DFT results

PBEsol predicts that the Pd₃CuGa₂ (010) surface in #72 (13.1-Å-thick slab) has a calculated band gap E_g of 0.00 eV.
PBEsol gives Zn₃CdSe₈ in #148 a hole effective mass (harmonic mean over directions) of 0.351 m_0, a G_Hill of 26.93 GPa, an E_VRH of 71.16 GPa, an ω_max(Γ) of the simulation cell of 262.0 cm⁻¹, a mixing energy relative to CdSe₂ and ZnSe₂ in the Pa3̄ structure of 3.800 meV per atom and a polycrystalline Poisson's ratio ν (Hill average) of 0.321.
SCAN+rVV10 gives the VAlO₃ (110) surface in #11 (10.4-Å-thick slab) (remark: not the ground state) a maximum site-projected spin moment of 1.901 μ_B.
LDA predicts that the (001) facet of aluminum (Al) (10.0-Å-thick slab) has an E_surf of 1.11 J/m^2. In experiments on Al (Fm-3m), the mean surface energy is 0.98 J/m² (crystal-vapor).
PBEsol gives MgPb₃TeS₂Se in #1 a formation energy per atom of -0.62 eV per atom.
r2SCAN predicts that Ga substituting for W in SrWO4 in C2/c (1 in 4) (remark: doubtful) has a substitution energy E_sub of 9.20 eV.
r2SCAN gives Nb₂PtSi₂ in #127 a lattice parameter along the a axis of 6.355 Å and a unit-cell parameter c of 3.742 Å.
HSE03 predicts that the Rh₈Ni (110) surface in #139 (16.9-Å-thick slab) has a DOS within ~0.2 eV of E_F of 1.188 states/eV per atom.
PBEsol gives Ba-site Lu in BaSrCa₂Cu in #10 (1 out of 6) a substitution energy E_sub of 1.10 eV.
LDA (VWN) predicts that Sn-site Sb in Pd₅SnP in #123 (1 out of 4) has a DOS within ~0.4 eV of E_F of 0.439 states/eV per atom.
HSE12s gives the Hf₄FeSi (110) surface in #124 (9.0-Å-thick slab) a work function of 3.29 eV.
PBEsol predicts that C-site P (site 3 of 3) in Hf₄NbC₅ in #166 (1 out of 20) has a substitution energy E_sub of 0.81 eV.
HSE06 predicts that the YFe₄Sn₆ (001) surface in #121 (14.1-Å-thick slab) has a calculated band gap E_g of 0.00 eV.
r2SCAN+D3(BJ)-ATM gives Ge-site Si in Sr₂Zn₂GeSn in #187 (1 out of 4) a substitution energy E_sub of 0.40 eV.
LDA gives Ta-site Ga in tantalum disulfide (TaS₂) in #166 (1 out of 8) a DOS within ~0.4 eV of E_F of 0.426 states/eV per atom.
HSE06+D3(BJ) predicts that a neutral Te vacancy (site 3 of 7) in Bi2Sb4S2Te7 in P3m1 (45-atom cell, from the pure elements) (remark: doubtful: it includes the strain energy of another functional's geometry) has a formation energy of 1.86 eV.
PBEsol predicts that BeZnS₂ in #8 has a lattice parameter along the a axis of 6.247 Å, a b lattice parameter of 3.608 Å, a unit-cell parameter c of 6.277 Å, a mass density of 3.446 g/cm^3, an avg. NN distance r_NN of 2.152 Å and an average distance from S to its 4 nearest neighbors of 2.216 Å.
r2SCAN predicts that the (010) surface of Zr3MoC2N2 in Cm (4.8 Å film) has an E_surf of 2.85 J/m^2.
r2SCAN predicts that WAgCu in #107 has a calculated band gap E_g of 0.00 eV.
r2SCAN gives Ga substituting for Si (9-fold site) in ScRh3Si7 in R-3c (1 in 28) a lattice parameter along the a axis of 7.542 Å, a unit-cell parameter c of 19.63 Å, a doped-site bond distance d_avg, averaged over the 9 nearest neighbours of 2.619 Å and a volumetric strain based on volume per atom of 0.393 %.
HSE06 predicts that the Y₂RhPd (110) surface in #225 (9.7-Å-thick slab) has a work function of 3.41 eV.
PBEsol gives Zr-site W in HfZr₂TiSi₈ in #38 (1 out of 8) a DOS within ~0.4 eV of E_F of 0.325 states/eV per atom.
mBEEF gives M-fergusonite lutetium niobate a calculated largest gap near E_F of 4.133 eV and a calculated E_LUMO − E_HOMO of 4.133 eV.
PBEsol gives the Cu₂HgGeSSe₃ (010) surface in #8 (8.0-Å-thick slab) an ionization potential (IP) of 5.42 eV.
GAM gives a neutral Ti-on-Cu antisite (next to 4 Co, 4 Cu and 6 Ti) in Ti4CoCu3 in I4mm (32-atom cell, from the pure elements) (remark: doubtful: it includes the strain energy of another functional's geometry) a formation energy of 0.97 eV.
r2SCAN predicts that the (010) surface of Ge3SiC in Cm (5.5 Å film) has an avg. NN distance r_NN of 2.087 Å, a distance between the top and bottom atomic planes of the slab of 4.756 Å and a smallest interatomic separation of 1.505 Å.
WC predicts that the pyrite-type SiN₂ (110) surface (9.4-Å-thick slab) has an ionization potential (IP) of 5.50 eV.
PBEsol predicts that the (101) surface of Ti6CBi2 in I4/mmm (14.5 Å film) has a work function of 3.95 eV.
PBEsol gives the TlCdInBr₆ (112̄0) surface in #149 (7.0-Å-thick slab) a calculated lowest direct bandgap of 2.736 eV.
HSE06 gives the SrAuZn₃ (100) surface in #107 (4.3-Å-thick slab) (remark: doubtful) a DOS within ~0.2 eV of E_F of 0.294 states/eV per atom.
r2SCAN predicts that a neutral vacant Hf site in HfIrGe in #62 (supercell size: 24 atoms, reference: pure elements) has a formation energy of 2.80 eV.
HSE06 predicts that In-site Ga (site 1 of 5) in In₅Al₂Sb₇ in #8 (1 out of 15) has a calculated largest gap near E_F of 0.694 eV and a calculated E_LUMO − E_HOMO of 0.694 eV.